Computed values

Within DFT-r2SCAN, Sc5Pd4Pt in P4/mmm is found to have a principal component of the electric field gradient at the platinum site of -3.05 ×10²¹ V/m² and an asymmetry parameter η of the Pt EFG tensor of 0.00.
CaPtBi₂ in P4/nmm, #129 was studied in r2SCAN+rVV10, where its principal component of the electric field gradient at the platinum site equals 4.02 ×10²¹ V/m² and its asymmetry parameter η of the Pt EFG tensor equals 0.00.
Within DFT-r2SCAN, Fe₃IrPt₆ in P2₁/m, #11 is found to have a principal component of the electric field gradient at the iridium site of 2.59 ×10²¹ V/m², an asymmetry parameter η of the Ir EFG tensor of 0.73, a size of the Ir NMR quadrupolar coupling CQ of 51.1 MHz and a max. NQR freq. (Ir) of 27.8 MHz.
CeAuSb2 in P4/nmm was studied in r2SCAN+rVV10, where its principal component of the electric field gradient at the gold site equals -4.17 ×10²¹ V/m², its asymmetry parameter η of the Au EFG tensor equals 0.15, its size of the Au NMR quadrupolar coupling CQ equals 55.1 MHz and its max. NQR freq. (Au) equals 27.7 MHz.
Within r2SCAN+rVV10, Pt3IrS8 in R-3m is found to have a principal component of the electric field gradient at the iridium site of 17.4 ×10²¹ V/m², an asymmetry parameter η of the Ir EFG tensor of 0.00, a size of the Ir NMR quadrupolar coupling CQ of 343 MHz and a max. NQR freq. (Ir) of 172 MHz.
Zr₄Ir₂In₅ in P2/m, #10 was studied in DFT-r2SCAN, where its principal component of the electric field gradient at the iridium site equals 32.5 ×10²¹ V/m², its asymmetry parameter η of the Ir EFG tensor equals 0.43, its size of the Ir NMR quadrupolar coupling CQ equals 641 MHz and its max. NQR freq. (Ir) equals 330 MHz.
Within DFT-r2SCAN, NiPt₂Zn₈ in Immm, #71 is found to have a principal component of the electric field gradient at the platinum site of 9.90 ×10²¹ V/m² and an asymmetry parameter η of the Pt EFG tensor of 0.55.
Within DFT-r2SCAN, Mg₃AuZn₂ in P4/mmm, #123 is found to have a principal component of the electric field gradient at the gold site of -4.65 ×10²¹ V/m², an asymmetry parameter η of the Au EFG tensor of 0.00, a size of the Au NMR quadrupolar coupling CQ of 61.5 MHz and a max. NQR freq. (Au) of 30.8 MHz.